Computed values

| Crystal | Space group | Case | Method | Remark | Computed energy separation between the highest filled and lowest empty states [eV] |
|---|---|---|---|---|---|
| FeTeS | Pmn2$_{1}$ | Bi-for-Te substitution (BiTe), 25% Bi-doped | WC | - | 0.000 |
| SnScSbTe4 | - | neutral Te vacancy (next to 3 Sb) in a sheet, 28-atom cell | DFT-HSE06 | - | 0.000 |
| ordered WS$_{0.8}$Se$_{0.4}$Te$_{0.8}$ | Cm | Sb-for-W substitution (SbW) (next to 3 S, 2 Se and 1 Te), 20% Sb-doped | DFT (LDA) | - | 0.000 |
| ordered Cd$_{0.75}$Zn$_{0.25}$Se$_{0.5}$Te$_{0.5}$ | P3m1 | Ga-for-Zn substitution (GaZn), 1 of 4 replaced | HSE06+D4 | - | 0.000 |
| BiSb$_{3}$S$_{3}$Te$_{3}$ | - | Sn-for-Sb substitution (SnSb) (site 2 of 3) in a sheet, 1 of 6 replaced | DFT-HSE06 | - | 0.000 |
| Mo2SSeTe2 | P3m1 | Bi substituting for Mo (next to 6 Te), 1 in 8 | r2SCAN+rVV10 | - | 0.000 |
| Cu$_{4}$NH | P$\bar{4}$2m | neutral Li interstitial defect (Li$_{\mathrm{i}}$), +1.2% biaxial strain in the (001) plane, 24-atom supercell | DFT-PBEsol | - | 0.000 |
| Zn$_{6}$S$_{2}$SeTe$_{3}$ | P3m1 | Ga-for-Zn substitution (GaZn) (site 4 of 6), 16.7% Ga-doped | DFT (LDA) | - | 0.000 |
| Y$_{2}$Sc$_{2}$InN$_{5}$ | R$\bar{3}$m | Se-for-N substitution (SeN) (next to 6 Sc), 20% Se-doped | DFT-PBEsol | - | 0.000 |
| ordered W$_{0.5}$Mo$_{0.5}$STe | P$\bar{6}$m2 | - | rVV10 | - | 0.000 |
| SrBiTe$_{2}$F | - | neutral Te on the Bi site (TeBi) in a sheet, 20-atom supercell | DFT-HSE06 | - | 0.000 |
| CoSi | R3 | under +1.6% of biaxial strain in the (111) plane | DFT-r2SCAN | - | 0.000 |
| graphite (C) | P6$_{3}$/mmc | - | vdW-DF-cx | - | 0.000 |
| AsSb$_{3}$Se$_{3}$Te$_{3}$ | Cm | - | HSE06@PBE | - | 0.141 |
| ordered In$_{0.5}$Ga$_{0.5}$S$_{0.25}$Se$_{0.75}$ | P3m1 | Pb-for-Ga substitution (PbGa) (next to 1 In and 3 Se), biaxially strained by +1% in the ordered crystal's own (0001) plane, 1 out of 8 | DFT-PBE | doubtful: the moment doesn't fit the electron count, so bands are partly filled on this k-mesh | 0.000 |
| B1 CdO | - | N-for-O substitution (NO), 1 of 16 replaced | PBE+D3(BJ) | doubtful: the moment doesn't fit the electron count, so bands are partly filled on this k-mesh | 0.000 |
| rutile TiO2 | P42/mnm | Bi substituting for Ti, 1 in 8 | DFT-PBE | - | 0.000 |
| MgCd$_{3}$Zn$_{2}$O$_{6}$ | P3m1 | - | DFT-r2SCAN | - | 0.052 |
| Ge13Si3 | P3m1 | As substituting for Ge (site 1 of 13), 2.56% As | DFT-r2SCAN | - | 0.000 |
| Sn$_{2}$Pb$_{3}$Se$_{4}$Te | I4mm | neutral vacancy on the Pb sublattice (VPb) (next to 5 Se and 1 Te), 30-atom supercell | rev-vdW-DF2 | - | 0.000 |
| wurtzite GaSb | - | Ge-for-Ga substitution (GeGa), 12.5% Ge-doped | DFT-PBEsol | - | 0.000 |
| MgZn3S3Te | P3m1 | P substituting for Te, 1 in 4 | PBE0 | - | 0.000 |
| ordered Mg$_{0.8}$Zn$_{0.2}$O | R$\bar{3}$m | neutral vacancy on the O sublattice (VO) (site 3 of 3), 40-atom supercell | PBEsol0 | - | 2.738 |
| Ca$_{4}$BiAs | I4mm | Ni-for-As substitution (NiAs), 1 of 5 replaced | DFT (LDA) | - | 0.000 |